With r2SCAN meta-GGA, we obtain for CoPd2CuGe2 (C2/m) a formation enthalpy of -0.18 eV per atom.
Calculations on AcCuO2 (R-3m) with r2SCAN+rVV10 yield a bulk modulus of 101 GPa.
With r2SCAN+rVV10, we obtain for Li2PmTl (Fm-3m) a ρ of 7.36 g/cm^3 and a N(EF) of 0.197 per eV per atom.
Calculations on (NO2)2Zr4(NO3)(PO4)2(OH)F10 (P1) with HSE06 hybrid DFT yield a computed min. direct gap of 3.99 eV and a computed Eg (with SOC) of 3.98 eV.